Compound  Symmetry  System  Method  Remark  Result
clean bixbyite Y2O3(111)  -  reaction Y* + 2 Zn(CH3)2(g) → [2 Zn in Y's place, with 1 CH3 adsorbed]* + Y(CH3)3(g) at a top Y atom (originally bonded to 5 O), A = 1.94 nm² per surface cell  r2SCAN+rVV10  not checked against measurements  reaction energy for the conversion step 4.68 eV
the reaction SiH3Cl* → SiH3* + Cl* on Ni-terminated δ-Ni2Si(100) (axes b < a < c) precovered with 5.7 Cl per nm²  -  1.05 nm² cell  RPBE//rev-vdW-DF2  not checked against measurements; the layer rearranges into a higher form than its reference, and a lower one may exist  energy of reaction with all species adsorbed separately 0.15 eV
Mn-segregated Mo(110)/Ru(0001) coincidence interface  -  interfacial solute density of one atom per 1.05 nm², 15:16 surface cells in coincidence at 24.7°, ruthenium layer strained by 3% and 0.9%  DFT-r2SCAN  not checked against measurements; an idealized interface, with no sites tried inside the Ru  ΔE_seg at the Ru fracture surface, referenced to the substitutional solute in bulk Mo (< 0 favors segregation) -0.45 eV
amorphous indium tin zinc oxide (In:Sn:Zn = 4:1:1 in atomic ratio) with interstitial hydrogen  -  150-atom cell, configuration 5  DFT-HSE06  a learned potential made the glass; not checked against measurements; the RPA puts such levels lower in energy  conduction band minimum minus the (+1/-1) transition level from the lowest formation energy over sites in each charge state (only the hydride included for -1) -1.35 eV; E_CBM − ε(+1/-1), each charge state in its own ground-state site -0.94 eV
reaction 2 NiCp(NO)(g) + 3/2 [AlCl3]2(g) + 15/2 H2(g) → Ni2Al3(s) + 2 CpH(g) + N2(g) + 9 HCl(g) + 2 H2O(g)  -  -  r2SCAN+rVV10//rev-vdW-DF2  this method missed its lab check, putting depositions too far uphill  electronic contribution to the reaction energy 3.11 eV; free energy of reaction, ΔGr, at 200 °C and a partial pressure of 1 bar for each gas 1.05 eV; free energy of reaction, ΔGr, at 300 °C and a partial pressure of 1 bar for each gas 0.54 eV; free energy of reaction, ΔGr, at 400 °C and a partial pressure of 1 bar for each gas 0.04 eV
thermal ALD of Ti5Si3 on Si/Ti-terminated Ti5Si3(0001) from Ti(CH3)2Cp2, then SiH3N(CH3)2  -  doses: 10 Pa for 2 s then 100 Pa for 10 s, with 5 s purges  a mean-field microkinetic model on r2SCAN+rVV10//rev-vdW-DF2 (worse than guessing on published processes)  this model missed its lab check; the model has no sink for the precursor's carbon, so any that stays limits growth; no growth of Ti5Si3, with solid TiC favoured; that may be false, as this functional puts deposition too far uphill  net number of Si atoms deposited per unit area per cycle at 100 °C 0.00 atoms/nm²; net number of Ti atoms deposited per unit area per cycle at 100 °C 0.00 atoms/nm²; net number of Si atoms deposited per unit area per cycle at 200 °C 0.00 atoms/nm²; net number of Ti atoms deposited per unit area per cycle at 200 °C 0.00 atoms/nm²
clean Ir(111)  -  ordered monolayer of the thiol C6HF5S (R-SH → RS* + ½ H2, R = pentafluorophenyl), 2.62 molecules/nm², 1 per cell  rev-vdW-DF2  this kind of calculation missed its lab check; a ring has leant over, and binds through its carbons  monolayer height, measured from the uncoated surface's highest atom to the molecules' highest atom with H omitted 4.8 Å
H loss from SiH3Cl* to give SiH2Cl* and H* on the Si-terminated (112) facet of tetragonal-phase MoSi2 already carrying 8.1 Cl adatoms per nm²  -  lateral cell area: 1.24 nm²  harmonic transition-state theory on optB88-vdW//rev-vdW-DF2  the same calculation in rev-vdW-DF2 missed its lab check on clean surfaces' barriers; the layer has a lower arrangement that the search missed; the surface itself rearranges; the layer rearranges into a higher form than its reference, and a lower one may exist; may include a further rebuilding of the surface  log10 of the probability of reaction per impinging gas molecule at 300 °C, provided the layer does not block it -15.2
carbon (C)  Fd-3m  substitutional iron dopant (FeC), charge +1, spin 1/2, about D2d symmetry, nucleus: C with 3 C at 1.51 Å and 1 Fe at 1.75 Å, 1.75 Å from the atom with the most spin, mean of 4 alike  DFT-HSE06  -  principal ¹³C hyperfine coupling constant of smallest magnitude -22.1 MHz; middle principal component of the carbon-13 HFC tensor (ordered by magnitude) -23.4 MHz; largest-magnitude principal value of the ¹³C hyperfine tensor -35.0 MHz; core-polarization contribution to the ¹³C isotropic hyperfine coupling constant 9.55 MHz
beta-Si3N4 (0001) surface, 6.0 NH2/nm² + 6.0 NH/nm²  -  reaction Ni(CO)4 → Ni(CO)3* + CO (neutral ligand's displacement), lateral cell area of 1.50 nm²  transition-state theory on r2SCAN+rVV10  not checked against measurements  lg(k/s⁻¹), adsorbed state → TS, at 300 °C 4.0; lg(k/s⁻¹), adsorbed state → TS, at 400 °C 5.5
dissociation Si3H8* → SiH3SiH2SiH2* + H* on the mixed Ru/Si-terminated RuSi(110) surface (CsCl structure) precovered with 3.1 PF3 per nm²  -  lateral cell area: 0.97 nm²  harmonic transition-state theory on RPBE//rev-vdW-DF2  an adsorbate has partly split; it may split as it lands  log10(kf/s⁻¹) at 200 °C 9.2; log10(kf/s⁻¹) at 300 °C 9.7; log10(kf/s⁻¹) at 400 °C 10.0
substitutional Ga on the Zr site in amorphous Ru50Zr50  -  average over sites  RPBE on r2SCAN geometries  the same calculation in r2SCAN missed its lab check; a learned potential made the glass; only 1 site gave a value; sites were chosen for an easy hop of the host's atom  difference in vacancy-mediated diffusion activation energy from Zr self-diffusion, taken as barrier difference less vacancy binding energy -0.16 eV
amorphous Ga-Zn mixed oxide with a molar Ga-to-Zn ratio of 1:1  -  O atom (bonded to 1 Ga and 3 Zn; 3.68 Å from the defect) at an O vacancy (charge +2; the missing O was bonded to 2 Ga and 2 Zn; nearest metals Ga at 1.8 Å, Ga at 2.0 Å, Zn at 2.1 Å, Zn at 2.6 Å and Zn at 3.4 Å)  DFT-r2SCAN  such values missed their lab check; a learned potential made the glass  ¹⁷O C_Q -3.21 MHz; quadrupolar asymmetry 0.27
hydroxylated anatase-phase TiO2 (001), terminal OH site density 4.7 per nm²  -  reaction (O)2Ti(NMe2)2* + H2O → (O)2Ti(NMe2)(OH)* + HNMe2 (co-reactant's ligand exchange; following O-H* + Ti(NMe2)4 → O-Ti(NMe2)3* + HNMe2 and then O-H* + O-Ti(NMe2)3* → (O)2Ti(NMe2)2* + HNMe2; the grafted Ti is bonded to two O of the surface), lateral cell area of 1.28 nm²  rev-vdW-DF2//r2SCAN+rVV10  not checked against measurements; the starting fragment isn't quite the equation's  net reaction energy including product desorption, from separated reactants to separated products -0.23 eV; reaction energy from separated reactants to adsorbed products, before desorption -1.07 eV; desorption energy of the gaseous product 0.84 eV
alpha-TeO2  P41212  Pt on Te's site  G0W0@r2SCAN + r2SCAN relaxation energies  spin-orbit coupling matters here, and is left out; less sure for a partly filled d or f shell; the host's gap may be too narrow; not converged with the cell's size; not checked against measurements  charge-state transition level (−/2−) referenced to the VBM 1.90 eV
amorphous In-Ga oxide (In:Ga = 3:1)  -  O atom (bonded to 4 In; 3.34 Å from the defect) at interstitial H (charge +1; as a hydroxyl; nearest metals In at 2.5 Å, In at 2.7 Å, In at 2.9 Å, In at 3.2 Å and In at 3.3 Å)  HSE06 on r2SCAN geometries  such values missed their lab check; a learned potential made the glass  ¹⁷O C_Q 3.44 MHz
gaseous Ni(OH)(hfac)  -  name: (hexafluoroacetylacetonato)(hydroxo)nickel  r2SCAN-D4//ωB97X-D3(BJ)  the singlet is spin-contaminated, so the true gap is probably about twice this  relative electronic energy of the singlet (triplet = 0) 0.34 eV
diffusion of the pair of substitutional Cl and a vacancy on Ir sites along the Σ5 (310)[001] symmetric tilt grain boundary in CsCl-type IrAl  -  -  DFT-r2SCAN  not checked against measurements; a lower path may exist  migration energy along [001] 3.08 eV
Al3Ir  P63/mmc  unsupported (10-10) film with a thickness of 0.83 nm, made, 7-atomic-layer slab with two Al-terminated surfaces  RPBE on rescaled r2SCAN geometries  this method missed its lab check on elements' work functions  work function Φ 4.09 eV
reaction of the HF2⁻ anion with TaO(OH)2–OTaO(OH)2 (model compound for Ta2O5) that cleaves the Ta–O linkage in water  -  etchant at 1 mol/L, no additional explicit waters, path with prior binding of the new group to the metal  PBE0-D3(BJ)/SMD//B3LYP-D4  this method missed its lab check; the change with temperature is unreliable; rough, as its top isn't a saddle; the metal has fewer neighbors than in many solids, so may react far more easily than its film; the metal may hold too few waters; with so few waters the barrier may be far off; ωB97M-V's barriers on metals are below measured ones; forms with a further bridge, which can be much lower, were left out  log10 of the per-bond transition state theory rate in s⁻¹ at 80 °C in 1 M etchant 6.3
β-ZrF4(100) slab  -  reaction Zr* + 4 F* + PEt3(g) → Zr vacancy + ZrF4(PEt3)(g) at a top Zr atom (originally bonded to 6 F), A = 1.54 nm² per surface cell  HSE06-D3(BJ)//r2SCAN+rVV10  not checked against measurements  energy of the overall reaction per atom removed 2.12 eV
Al(CH3)2Cl(ads) → Al(CH3)2(ads) + Cl(ads) over Cp-precovered (3.0 per nm²) Al/Sc-terminated Al3Sc(111)  -  lateral cell area: 2.03 nm²  rev-vdW-DF2  this method missed its lab check on clean surfaces' barriers; the surface itself rearranges; the saddle has no imaginary mode on a rigid slab; may include a further rebuilding of the surface  forward activation barrier from the adsorbed reactant 0.33 eV
adsorbate-free α-quartz SiO2(0001) terminated by siloxane bridges  -  etch step (*O)3SiF + HF(g) + H2O(g) → (*O)2SiF2 + *OH + H2O(g) (HF breaking the Si-O back bond, with H2O as the proton's relay; once the site has reacted with 1 HF), 1.44 nm² slab model  HSE06-D3(BJ)//r2SCAN+rVV10 with a CCSD(T) cluster correction  not checked against measurements  ΔE_ads of the co-adsorbed reactant pair (negative if favorable) -0.71 eV; reaction energy ΔEr (free reactants → free products) 0.28 eV; reaction energy from separated reactants to adsorbed products -0.16 eV
amorphous indium gallium zinc oxide with an atomic ratio of In:Ga:Zn = 1:2:1  -  O atom (bonded to 2 Ga and 2 Zn; 3.69 Å from the defect) at an O vacancy with one H 3.3 Å away (charge -1; as H on metal; the missing O was bonded to 2 Ga and 1 Zn; the metals nearest to the vacant site are In at 1.5 Å, Ga at 1.8 Å, Zn at 2.1 Å, In at 3.2 Å and Ga at 3.3 Å)  DFT-r2SCAN  not checked against measurements; a learned potential made the glass; metals trap two of the electrons, and in HSE06 such forms are almost never as stable as charge +1; without the cell's charged background, about 0.2 eV higher per unit of positive charge; with the core hole its sign may differ  initial-state oxygen 1s core-electron binding energy minus its mean value in the film without defects -0.01 eV; O 1s BE shift (initial state only, same atom, defective minus pristine) -0.81 eV